Calculated properties

Q: What does PBEsol on r2SCAN geometries give for Al on N's site (in the electrode's outer plane; nearest its centre are Al at 0.0 Å, O at 1.8 Å and N at 2.0 Å) in a stack of TiN(001)/m-HfO2(010)/TiN(001) stack with 7.5 extra O atoms per nm² (remark: atoms' shifts narrowly missed their lab check; one small model of the interface; includes a wider rearrangement of the stack; atoms move off their sites)?
A: The initial-state Ti 2p binding energy shift due to the defect, for a single atom 3.3 Å from the defect centre is -0.08 eV, the initial-state Hf 4f binding energy shift due to the defect, for a single atom 3.4 Å from the defect centre is 0.62 eV and the initial-state Ti 2p binding energy shift due to the defect, for a single atom 3.4 Å from the defect centre is 0.10 eV.